HSE predicts that a (10-11) slab of Au-Ag compound AuAg4 (t_film ≈ 10 Å, surface ∥ parent {733}_cubic, outermost Ag → Li) has a density of states within about 0.2 eV of the Fermi energy of 0.263 states/eV per atom.
SCAN+rVV10 gives monoclinic CsAuClF2 [C2/m, No. 12] (remark: doubtful) an orientationally averaged effective hole mass (harmonic average) of 3.366 m_e.
r²SCAN predicts that a neutral Ru-site vacancy in tetragonal cerium ruthenium phosphide CeRu2P2 [I4/mmm, No. 139] (25-atom simulation cell) has a density of states within about 0.4 eV of the Fermi energy of 1.038 states/eV per atom.
HISS gives the (110) surface of tetragonal Nb-V-W compound NbV5W4 [P4/mmm, No. 123] (slab thickness = 8.6 Å) a density of states within about 0.2 eV of the Fermi energy of 0.610 states/eV per atom.
r2SCAN+D3(BJ)-ATM+SOC predicts that Hf2TaSe3Te3 [Cm] has a density of states within about 0.2 eV of the Fermi energy of 0.377 states/eV per atom.
r²SCAN predicts that a (100) slab of zirconium vanadium antimonide ZrVSb (≈8-Å-thick layer with the outermost Sb substituted by P, indices in the ordered crystal's lattice basis) (remark: doubtful: the cells may be in different spin or electronic states, so their differences needn't come from the stated change) has a vacuum work function of 3.77 eV.
HSEsol predicts that a sheet of AsO2 [Pnma] (2 layers) has a CBM depth below vacuum of 4.64 eV.
DFT-LDA predicts that the (100) surface of tetragonal Ti-In compound Ti3In [I4/mmm, No. 139] (slab thickness = 4.0 Å) (remark: doubtful: it includes the strain energy of another functional's geometry) has a surface energy of 1.89 J/m².
HSE predicts that the (10-11) surface of karelianite (divanadium trioxide) (slab thickness = 6.0 Å) has an IP of 5.21 eV.
HSE predicts that monoclinic Hf3Co4Ge2Si2 [C2/m, No. 12] has a density of states within about 0.4 eV of the Fermi energy of 0.348 states/eV per atom.
GGA-PBEsol gives a substitutional Mn impurity at the vanadium site (site 2 of 3) in monoclinic vanadium selenide V2Se3 [Cm, No. 8] (substituted fraction x = 1/12) (remark: doubtful: the cells may be in different spin or electronic states, so their differences needn't come from the stated change) a ΔE_sub of 1.03 eV.
vdW-DF3-opt2 predicts that tetragonal HfNbCN [P4mm, No. 99] has a formation enthalpy of -1.25 eV atom⁻¹.
PET-OMAD-S (machine-learned potential) gives a substitutional Zn impurity at the Cu site (next to 8 Cu) in rhombohedral Pd-Cu compound Pd3Cu4 [R-3, No. 148] (substituted fraction x = 1/16) a ΔE_sub of -0.66 eV.
r²SCAN gives K2Al2SeSTe2 [C2] a compression modulus of 26 GPa.
GGA-PBEsol predicts that cubic SrGeS3 [Pm-3m, No. 221] has a density of states within about 0.4 eV of the Fermi energy of 0.479 states/eV per atom, a Voigt–Reuss–Hill shear modulus of 33.75 GPa, a VRH-averaged elastic modulus E of 87.14 GPa, an elastic stiffness constant C11 of 133.5 GPa, an elastic stiffness constant C12 of 37.54 GPa and an elastic stiffness constant C44 of 26.58 GPa.
r²SCAN predicts that a neutral Sr-site vacancy in rhombohedral SrB2MnO6 [R-3, No. 148] (40-atom cell, μ_i = μ_i(pure element)) has an E_f of 11.22 eV.